Compound; Space group; Case; Functional; Remark; Energy relative to the Cmmm order [meV/atom]
TaMo; #166; -; DFT-LDA; doubtful: it includes the strain energy of another functional's geometry; -18.88
TeSe₃; #69; -; DFT-LDA; doubtful: it includes the strain energy of another functional's geometry; 26.54
YScIn₂N₄; #74; Imma configuration, 46% heteroatomic pairs; MACE-MPA-0 (machine-learned potential); -; 4.749
NbW; R-3m; -; PET-OMat-S (machine-learned potential); -; 3.189